clean Ge(001)-(2×1) apart from the reaction site, reaction CH2* → CH* + H* (decomposition of an adsorbed fragment; the group's H moves to a surface Ge atom that is bonded to its site) bridging neighbouring atoms of two dimers in one row (Ge and Ge), 2.56 nm² supercell / r2SCAN+rVV10 (remark: the surface rearranged as it relaxed) / TS distance between the H and Ge atoms that become bonded: 1.69 Å / d(C–H) at the TS (bond cleaved): 2.04 Å / lower bound on the TS imaginary frequency: 938 cm-1